ZrNb₂O₅ (R-3, #148) by r2SCAN => calculated minimum direct band gap 0.35 eV
Cr₆B (Cmcm, #63) by r2SCAN => formation energy from the elements -0.1 eV/atom
NiGeWO6 (P321) by r²SCAN+U => calculated density 7.67 g/cm³, E_compound − E_competing phases 88 meV/atom
TiCoB₄ (Pbam, #55) by r2SCAN => K_0 265 GPa
CrNb₆O₄ (I4mm, #107) by r2SCAN => shear modulus of elasticity 109 GPa, Young's modulus (Y) 277 GPa
defect chalcopyrite mercury thiogallate by r2SCAN => magnetic moment 0.0 μB/atom
LaTiAs₂ (C2/m, #12) by r²SCAN+rVV10 => cell volume per atom 23 Å³/atom
MgPtSn₂ (I4/mmm, #139) by r2SCAN => formation energy from the elements -0.3 eV/atom
La3Co14Ir (P-62m) by r2SCAN => magnetic moment 1.3 μB/atom
In2GeTe4 (Cmc21) by r²SCAN+rVV10 => magnetic moment 0.0 μB/atom
LiCdBi (Pnma, #62), (100) face by r²SCAN+D4 => γ_surf 0.3 J/m2
LaHfO₂(AsO₄) (C2/c, #15) by r²SCAN+rVV10 => formation energy from the elements -3.0 eV/atom